## gas-phase reaction Ga(iPr)3 → Ga(iPr)2 + iPr
ωB97M-V//PBE0-D3(BJ) results
remark: not checked against measurements
bond dissociation enthalpy at 298 K: 270.8 kJ/mol
Gibbs energy of reaction at 298 K and 1 bar: 210 kJ/mol
Gibbs energy of reaction at 500 K and 1 bar: 167 kJ/mol
Gibbs energy of reaction at 700 K and 1 bar: 124 kJ/mol

## gas-phase reaction AsH2(SiMe3) → AsH2 + SiMe3
CCSD(T)//PBE0-D3(BJ) results
bond dissociation enthalpy at 298 K: 289.0 kJ/mol

## the gas-phase reaction Zr(OMe)4(OMe2) → Zr(OMe)4 + Me2O
ωB97M-V//PBE0-D3(BJ) results
remark: not checked against measurements
bond dissociation enthalpy at 298 K: 45.7 kJ/mol
Gibbs energy of reaction at 298 K and 1 bar: 4 kJ/mol
Gibbs energy of reaction at 500 K and 1 bar: -25 kJ/mol
Gibbs energy of reaction at 700 K and 1 bar: -53 kJ/mol

## gas-phase reaction In(OAc)3 → In(OAc)2 + OAc
r2SCAN-D4//PBE0-D3(BJ) results
remark: not checked against measurements
bond dissociation enthalpy at 298 K: 367.8 kJ/mol

## gas-phase reaction GeCl4(NH2Me) → GeCl4 + MeNH2
ωB97M-V//PBE0-D3(BJ) results
remark: not checked against measurements
bond dissociation enthalpy at 298 K: 31.4 kJ/mol
Gibbs energy of reaction at 298 K and 1 bar: -14 kJ/mol
Gibbs energy of reaction at 500 K and 1 bar: -46 kJ/mol
Gibbs energy of reaction at 700 K and 1 bar: -77 kJ/mol

## gas-phase reaction HfCl3(O2CH) → HfCl3 + O2CH
ωB97M-V//PBE0-D3(BJ) results
remark: not checked against measurements
bond dissociation enthalpy at 298 K: 541.8 kJ/mol
Gibbs energy of reaction at 298 K and 1 bar: 490 kJ/mol
Gibbs energy of reaction at 500 K and 1 bar: 454 kJ/mol
Gibbs energy of reaction at 700 K and 1 bar: 419 kJ/mol

## gas-phase reaction InMe3(py) → InMe3 + pyridine, py: pyridine
r2SCAN-D4//PBE0-D3(BJ) results
remark: this method missed its lab check
bond dissociation enthalpy at 298 K: 72.3 kJ/mol

## the gas-phase reaction YCl3(PMe3) → YCl3 + PMe3
CCSD(T)//PBE0-D3(BJ) results
remark: not checked against measurements
bond dissociation enthalpy at 298 K: 140.2 kJ/mol

## gas-phase reaction Hf(tBu)(NMe2)3 → Hf(NMe2)3 + tBu
CCSD(T)//PBE0-D3(BJ) results
remark: not checked against measurements
bond dissociation enthalpy at 298 K: 286.8 kJ/mol

## the gas-phase reaction SnMe3(CH2SiMe3) → SnMe3 + CH2SiMe3
ωB97M(2)//PBE0-D3(BJ) results
bond dissociation enthalpy at 298 K: 302.7 kJ/mol

## the gas-phase reaction In(CH2tBu)Cl2 → InCl2 + CH2tBu
PBE0-D3(BJ) results
remark: not checked against measurements
bond dissociation enthalpy at 298 K: 247.2 kJ/mol
reaction entropy at 298 K and 1 bar: 193 J/(mol K)

## gas-phase reaction IrCl(CO)2 → Ir(CO)2 + Cl
ωB97M-V//PBE0-D3(BJ) results
remark: not checked against measurements; spin-orbit coupling is treated only roughly
bond dissociation enthalpy at 298 K: 365.7 kJ/mol
Gibbs energy of reaction at 298 K and 1 bar: 330 kJ/mol
Gibbs energy of reaction at 500 K and 1 bar: 306 kJ/mol
Gibbs energy of reaction at 700 K and 1 bar: 281 kJ/mol

## the gas-phase reaction ZnMe2(py) → ZnMe2 + pyridine, py: pyridine
CCSD(T)//PBE0-D3(BJ) results
remark: not checked against measurements
bond dissociation enthalpy at 298 K: 44.4 kJ/mol

## gas-phase reaction SnCl → Sn + Cl
CCSD(T)//PBE0-D3(BJ) results
remark: spin-orbit coupling is treated only roughly
bond dissociation enthalpy at 298 K: 353.0 kJ/mol

## the gas-phase reaction IrCp(CO)(NMe3) → IrCp(NMe3) + CO
ωB97M-V//PBE0-D3(BJ) results
remark: not checked against measurements; a species has a lower, rearranged form
bond dissociation enthalpy at 298 K: 262.6 kJ/mol
Gibbs energy of reaction at 298 K and 1 bar: 210 kJ/mol
Gibbs energy of reaction at 500 K and 1 bar: 175 kJ/mol
Gibbs energy of reaction at 700 K and 1 bar: 139 kJ/mol

## the gas-phase reaction Ni(CO)3(NMe3) → Ni(CO)2(NMe3) + CO
CCSD(T)//PBE0-D3(BJ) results
remark: the program warned about an electronic state
bond dissociation enthalpy at 298 K: 120.6 kJ/mol